Calculated properties

compound  symmetry  system  method  result
tetragonal RbMg₄Sb₃  P4/mmm, #123  +1% uniaxial strain along [001]  DFT-HSE06  calculated smallest direct gap 1.699 eV; hole mass (harmonic mean over directions) 0.543 m_e; energy relative to the unstrained cell 0.295 meV/atom; uniaxial stress, positive in tension 0.298 GPa
NaLiGeTeO6  R3  -2% biaxial strain in the (0001) plane  r²SCAN-L  calculated smallest direct gap 4.119 eV